Calculated properties

HSE06 on r2SCAN+rVV10 geometries gives polar Pca2₁ HfO$_{2}$ containing Gd on 6.25% of cation sites together with compensating O-site vacancies on 1.56% of O sites ((001) film with ε$_{xx}$ = ε$_{yy}$ = -2% in the film plane, one Hf$_{30}$Gd$_{2}$O$_{63}$ SQS supercell, homogeneous reversal via space group Pbcm, O atoms traversing the cation planes) (remark: not checked against measurements) an activation barrier for ferroelectric switching of 160.1 meV per formula unit. DFT-r2SCAN predicts that a Ga atom (bonded to 4 O; 2.64 Å from the defect) at interstitial H (charge +1; as a hydroxyl; nearest metals Zn at 2.4 Å, Zn at 2.5 Å, Ga at 2.6 Å, Zn at 2.7 Å and Ga at 3.4 Å) in gallium zinc oxide (amorphous, 1 Ga per 2 Zn) (remark: such values missed their lab check; a learned potential made the glass; includes a lasting rearrangement of the glass; the sign means little, as η is near 1) has a gallium-71 quadrupolar coupling C_Q of -7.4 MHz and an asymmetry parameter η of the electric field gradient tensor of 0.92. G0W0@ωB97X-D3(BJ)//ωB97X-D3(BJ) predicts that gaseous SbEt (name: ethylantimony) (remark: not checked against measurements) has an electron binding energy of occupied level 7, numbered downward from the highest with degenerate levels taken together of 14.5 eV, an electron binding energy of occupied level 8, numbered downward from the highest with degenerate levels taken together of 15.5 eV, an electron binding energy of occupied level 9, numbered downward from the highest with degenerate levels taken together of 15.7 eV, an electron binding energy of occupied level 10, numbered downward from the highest with degenerate levels taken together of 16.8 eV, an electron binding energy of occupied level 11, numbered downward from the highest with degenerate levels taken together of 20.5 eV and an electron binding energy of occupied level 12, numbered downward from the highest with degenerate levels taken together of 24.3 eV. DFT-HSE06 predicts that a vacant Si site near the interface of SiO$_{2}$ on 4H-SiC(1$\bar{1}$00) (site bonded to 3 C + 1 O, 4H-SiC region, 0.2 Å from interface 2) (remark: one site in one model; a broken-symmetry spin state; this method missed its lab check) has an effective correlation energy U_eff at charge state -2 of 0.95 eV. r2SCAN molecular dynamics predicts that one impact of a neutral 50 eV Ar atom on hydroxylated α-Al2O3(0001), with 15.3 bridging OH per nm² (incident along the normal, on a line that passes 1.44 Å from H 0.8 Å above the top and 0.95 Å from O at the top, slab at 0 K) (remark: one trajectory, not a mean) has a largest depth attained by Ar along the inward normal from the uppermost host atom (negative above it) of 1.66 Å, a minimum projectile–Al distance along the trajectory of 1.71 Å, a minimum projectile–H distance along the trajectory of 1.52 Å and a minimum projectile–O distance along the trajectory of 1.57 Å. PBE0-D3(BJ) on r2SCAN+rVV10 geometries gives one Ar atom in amorphous Zr$_{2}$Al$_{2}$O$_{7}$ network (deepest energy well in a single cell, centered 2.23 Å from the closest atom of the undisturbed matrix, with a closest contact of 2.58 Å between Ar and O) (remark: not checked against measurements; a learned potential made the glass; bonds of the glass change) a binding energy of the dissolved species in the host (free gas as zero, negative if bound) of 1.32 eV. rev-vdW-DF2 predicts that C atom adsorbed on Ir(111) at a CO precoverage of 7.8 nm⁻² (slab cell with a surface area of 1.03 nm²) (remark: this method missed its lab check on clean surfaces) has a formation energy (reference species: CH$_{4}$(g), H$_{2}$(g)) of 1.83 eV and a ΔΔE_ads vs. clean surface (positive = weaker binding) of 0.44 eV. r2SCAN on r2SCAN+rVV10 geometries predicts that a C atom (in a molecule with no bond to the surface; bonded to 2 H and 2 C) of intact adsorbed Si(nPr)(OMe)3 on hydroxylated α-cristobalite SiO$_{2}$(101) (single silanols, 4.9 OH/nm²) (adsorbed at a surface density of 0.61 × 10¹⁴ per cm²) has a Q$_{Bader}$ of C (ground state) of 0.07 e, a final-state partial charge on C from Bader analysis, including the charge of the core hole of -1.07 e and a number of electrons gained by the adsorbate on core-hole formation from Bader analysis, which overestimates the charge transfer of 0.05. rev-vdW-DF2 gives an ordered monolayer of the alkyne C8H6 (R-C≡CH → RCC* + ½ H2, R = phenyl) on bare Au(111) (4.58 molecules per nm², 2 per cell) (remark: this kind of calculation missed its lab check; such changes were mostly too negative; without the herringbone reconstruction) an overlayer-induced change in work function ΔW of -2.05 eV. ωB97M-V/C-PCM//B3LYP-D4 predicts that cleavage of the Si–O bond in Si(CH$_{3}$)$_{2}$(OH)-OSi(OH)$_{3}$, a molecular model of low-k organosilicate glass, by the H$_{2}$F$_{3}$⁻ ion in water (explicit solvation by 3 further H2O, 1 mol dm⁻³ etchant, associative mechanism as an alternative to the lowest route found) (remark: this method missed its lab check) has a Gibbs free energy barrier at 25 °C (largest rise from the reactants or any preceding minimum) of 73.4 kJ/mol. binary-encounter-Bethe (BEB) theory on G0W0 levels//ωB97X-D3(BJ) gives gaseous ZnClI (name: chloroiodozinc) (remark: this method missed its lab check) a peak total electron-impact ionisation cross-section of 11.4 Å². DFT-r2SCAN gives a Be–H defect pair ($\mathrm{Be_{B}}$–$\mathrm{H_{i}}$) in zincblende BAs (charge 0, Cs symmetry, local vibrational mode: the 5th highest of 5, in a phonon gap) (remark: its lab check passed, but had no case like this) a harmonic frequency shift on replacing the defect's hydrogen with deuterium of -7.3 cm-1 and a ratio of harmonic wavenumbers before and after replacing the H atom in the defect with deuterium of 1.021. DFT-r2SCAN gives a Si–Te defect pair ($\mathrm{Si_{As}}$–$\mathrm{Te_{As}}$) in GaAs (charge 0, atom: Si with 4 Ga at 2.36 to 2.38 Å, part of the defect) a QTAIM atomic charge of Si in the ground state of -0.08 e. DD-r2SCAN + one-dimensional multiphonon theory with HSE06 coupling gives an O–O defect pair ($\mathrm{O_{i}}$–$\mathrm{O_{i}}$) in β-Si$_{3}$N$_{4}$ (space group P6$_{3}$/m, no. 176) (spin magnetic moments of 0 and 1 μB in charge states 0 and -1, respectively, metastable in charge state -1) (remark: a lower electronic state was found; depends on where the coupling is taken; such values missed their lab check badly, and real capture can be far faster) a direct MPE hole capture cross section at 300 K (initial charge -1) of 5.9e-16 cm². LDA on r2SCAN+rVV10 geometries predicts that a freestanding (111)-oriented cubic fluorite CeO$_{2}$ (Fm-3m) film 6 cation layers thick (dopants in the second cation layer: 1 Hf for Ce in a bare 1×2 cell of 102 Å²) (remark: the same calculation in r2SCAN+rVV10 missed its lab check) has a segregation energy from the film's middle (negative if favorable) of -0.026 eV per Hf. DFT-HSE06 gives an O vacancy with added F near the interface of SiO2 on Si0.75Ge0.25(001) strained to Si (5.6 Å into the amorphous SiO2 from interface 1) (remark: one site in one model; this method missed its lab check) an A$_{iso}$(29Si) of the atom with the highest spin population, q = 0 of -1352.2 MHz.